AlBiGaSb (I2$_1$2$_1$2$_1$, No. 24) | LDA | alloy formation enthalpy from the P-4m2 parent compounds Ga$_2$SbBi and Al$_2$SbBi 4.524 meV/atom | arithmetic mean of the Voigt and Reuss shear moduli 29.49 GPa | aggregate Young's modulus Y (VRH) 74.15 GPa | highest Γ-point phonon frequency of the simulation cell 307.9 cm-1 | Poisson's ratio ν$_H$ in the Hill approximation 0.257 | longitudinal sound velocity v$_l$ (polycrystalline) 3.863 km s⁻¹